HSE06 on r2SCAN geometries gives Ta on Si's site at the Si core of the 90° Shockley partial in SiC (space group F-43m) (Burgers vector 1/6⟨112⟩, line along ⟨110⟩, glide plane (111), core structure: glide set, with the double-period reconstruction, one defect per 12.3 Å of line) (remark: the same calculation in r2SCAN missed its lab check in Si) a binding energy to the dislocation in charge state +1 (positive = attractive) of 0.88 eV.
HSE06 on r2SCAN geometries gives interstitial Li at the 90° Shockley partial in Si (space group Fd-3m) (Burgers vector 1/6⟨112⟩, line along ⟨110⟩, glide plane (111), core structure: glide set, with the double-period reconstruction, one defect per 15.4 Å of line) (remark: the same calculation in r2SCAN missed its lab check) a binding energy to the dislocation in charge state +1 (positive = attractive) of 0.30 eV.